Computed values

Mn4FeAl5 in P4/mmm / HSE / magnetic moment per atom 1.29 Bohr magnetons per atom
TaNi7 in C2/m / WC / magnetic moment per atom 0.09 Bohr magnetons per atom
potassium ruthenium oxide (KRuO<sub>3</sub>) in P2<sub>1</sub>/m / r²SCAN / magnetic moment per atom 0.20 Bohr magnetons per atom
FeAl in Pm-3m, +0.8% biaxial strain in the (111) plane / LDA / magnetic moment per atom 0.30 Bohr magnetons per atom
Ti-Mn-Au compound Ti<sub>2</sub>MnAu<sub>9</sub> in P4/mmm / r²SCAN / magnetic moment per atom 0.67 Bohr magnetons per atom
RbNiF6 in R-3m / r²SCAN / magnetic moment per atom 0.12 Bohr magnetons per atom
rubidium rhenium hydride (Rb<sub>3</sub>ReH<sub>6</sub>) in Fm-3m / r2SCAN+SOC / magnetic moment per atom 0.20 Bohr magnetons per atom
Fe3NiSi4 in R3, at 7.5 GPa / LDA / magnetic moment per atom 0.19 Bohr magnetons per atom
Pd5Mn2Sb in I4/mmm / LDA / magnetic moment per atom 0.00 Bohr magnetons per atom
ordered CrSeCl<sub>0.5</sub>I<sub>0.5</sub> in Pmm2, +2% (001) biaxial strain / r²SCAN / magnetic moment per atom 1.00 Bohr magnetons per atom
VNb2WSe8 in Pmm2 / r2SCAN+D3(BJ) (remark: doubtful) / magnetic moment per atom 0.20 Bohr magnetons per atom
HfVCSi in R3m / TPSS / magnetic moment per atom 0.15 Bohr magnetons per atom
hafnium chromium nitride (Hf<sub>5</sub>CrN<sub>6</sub>) in C2/m / GGA-PBEsol (remark: not the ground state) / magnetic moment per atom 0.20 Bohr magnetons per atom
C8H28F6N2O4V2 in P-1, at 1 GPa / LDA / magnetic moment per atom 0.04 Bohr magnetons per atom
iron nickel germanide (Fe<sub>2</sub>Ni<sub>3</sub>Ge) in P-3m1, at 3 gigapascals / r²SCAN / magnetic moment per atom 1.11 Bohr magnetons per atom
SrCu2SbF8 in P-1 / TM / magnetic moment per atom 0.08 Bohr magnetons per atom
ordered CrBr<sub>3.5</sub>Cl<sub>0.5</sub> in Cm, same cell size and shape as Mo<sub>2</sub>Br<sub>7</sub>Cl / r2SCAN+rVV10 / magnetic moment per atom 0.40 Bohr magnetons per atom
cesium cobalt hydride (Cs<sub>2</sub>CoH<sub>4</sub>) in I4/mmm / r²SCAN / magnetic moment per atom 0.14 Bohr magnetons per atom
Fe-Cu compound FeCu<sub>2</sub> in P2<sub>1</sub>/m, +3% shear, axes [100] and [010] / r²SCAN (remark: not the ground state) / magnetic moment per atom 0.00 Bohr magnetons per atom
Ca-Mn-Bi compound CaMn<sub>2</sub>Bi<sub>2</sub> in P-3m1 / GGA-PBEsol (remark: not the ground state; doubtful) / magnetic moment per atom 1.68 Bohr magnetons per atom
Cr<sub>2</sub>TiTe<sub>2</sub>Se<sub>2</sub> in Cm, ε_[100] = -1.5%, uniaxial / SOGGA11 / magnetic moment per atom 0.89 Bohr magnetons per atom
Mn-Fe compound MnFe in Cmmm / HSE12s (remark: doubtful: the run may have ended in a false, metastable or unconverged electronic or spin state) / magnetic moment per atom 2.70 Bohr magnetons per atom
MnZn2WO6 in P1, spins parallel / r²SCAN / magnetic moment per atom 0.50 Bohr magnetons per atom
niobium cobalt silicide (NbCo<sub>3</sub>Si<sub>2</sub>) in P4/mmm, same cell size and shape as NbCo<sub>3</sub>Al<sub>2</sub> / WC / magnetic moment per atom 0.17 Bohr magnetons per atom
Zr-Fe-Pd compound Zr<sub>2</sub>FePd in P4/mmm, parallel spin alignment / r²SCAN (remark: doubtful) / magnetic moment per atom 0.26 Bohr magnetons per atom
Co2PdPt4 in I4mm / AM05 / magnetic moment per atom 0.74 Bohr magnetons per atom
Mn<sub>6</sub>Te<sub>5</sub>S in R3, ε_[11-20] = +0.8%, uniaxial / r2SCAN+rVV10 / magnetic moment per atom 0.00 Bohr magnetons per atom
Mn-Cu-Ga compound MnCu<sub>2</sub>Ga in Fm-3m, initially in the Fm-3m phase / rSCAN / magnetic moment per atom 0.96 Bohr magnetons per atom
VPt3Se6Te2 in P3m1, +2% uniaxial strain along [11-20] / HSE06+D3(BJ) / magnetic moment per atom 0.14 Bohr magnetons per atom
TiCrAl6 in P4/mmm / LDA+SOC / magnetic moment per atom 0.13 Bohr magnetons per atom
Pt-Ni compound PtNi<sub>4</sub> in I4/m, +0.8% (001) biaxial strain / PBEsol+SOC / magnetic moment per atom 0.55 Bohr magnetons per atom
zinc molybdenum fluoride (ZnMoF<sub>6</sub>) in I4/mmm / r²SCAN / magnetic moment per atom 0.25 Bohr magnetons per atom